{"compound": "RbCu₂(CN)₃·H₂O", "space_group": "P2₁/c, #14", "method": "r²SCAN+rVV10", "closest O–H contact distance [Å]": 0.97, "closest C–N contact distance [Å]": 1.17, "closest Cu–C contact distance [Å]": 1.86, "closest Rb–O contact distance [Å]": 2.89}
{"compound": "CoPd2", "space_group": "Immm", "method": "r²SCAN", "distance between nearest palladium atoms [Å]": 2.65, "closest Co–Pd contact distance [Å]": 2.66}
{"compound": "La₄SiN₂", "space_group": "Cmcm, #63", "method": "r²SCAN", "closest La–N contact distance [Å]": 2.37, "closest La–Si contact distance [Å]": 2.95}
{"compound": "RbBeInCl₄", "space_group": "P2₁/m, #11", "method": "r²SCAN+rVV10", "closest Be–Cl contact distance [Å]": 2.01, "closest In–Cl contact distance [Å]": 3.06, "closest Rb–Cl contact distance [Å]": 3.21}
{"compound": "C₁₀H₂₀O₂", "space_group": "P2₁, #4", "method": "r²SCAN+rVV10", "closest H–O contact distance [Å]": 0.99, "closest C–H contact distance [Å]": 1.09}
{"compound": "Ni₄PdPt", "space_group": "F-43m, #216", "method": "r²SCAN", "distance between nearest nickel atoms [Å]": 2.34, "closest Ni–Pd contact distance [Å]": 2.74, "closest Ni–Pt contact distance [Å]": 2.74}
{"compound": "NH4AlF4", "space_group": "P42/mbc", "method": "r²SCAN+rVV10", "closest N–H contact distance [Å]": 1.03, "closest Al–F contact distance [Å]": 1.77}
{"compound": "C₄₀H₂₆K₂O₈", "space_group": "C2/c, #15", "method": "r²SCAN+rVV10", "closest H–C contact distance [Å]": 1.08, "closest H–O contact distance [Å]": 1.21, "closest C–O contact distance [Å]": 1.24, "distance between nearest carbon atoms [Å]": 1.38, "closest K–O contact distance [Å]": 2.70}
{"compound": "NaBaRhH₆", "space_group": "F-43m, #216", "method": "r²SCAN", "closest Rh–H contact distance [Å]": 1.66, "closest Ba–H contact distance [Å]": 2.76, "closest Na–H contact distance [Å]": 2.76}
{"compound": "Rb₃Tl₃PtO₈", "space_group": "R-3m, #166", "method": "r²SCAN", "closest Pt–O contact distance [Å]": 2.03, "closest Tl–O contact distance [Å]": 2.29, "closest Rb–O contact distance [Å]": 2.84}
{"compound": "Li₂CaCu₂As₂", "space_group": "R-3m, #166", "method": "r²SCAN", "closest Cu–As contact distance [Å]": 2.40, "closest Li–Cu contact distance [Å]": 2.65, "closest Ca–As contact distance [Å]": 3.11}
{"compound": "Ta₄V₂Au₃C₃", "space_group": "C2/c, #15", "method": "r²SCAN", "closest V–C contact distance [Å]": 2.05, "closest Ta–C contact distance [Å]": 2.15, "closest Ta–Au contact distance [Å]": 2.85}